rhombohedral Ca3LaPd8 in R3m
functional: r2SCAN
interband ε2 (0.5 eV): 38
interband ε2 (0.75 eV): 43
interband ε2 (1 eV): 33
interband ε2 (1.25 eV): 28
interband ε2 (1.5 eV): 30
interband ε2 (2 eV): 18

Mg4Mo2O9 in C2/c
functional: r2SCAN+U
magnetic moment: 0.13 μB per atom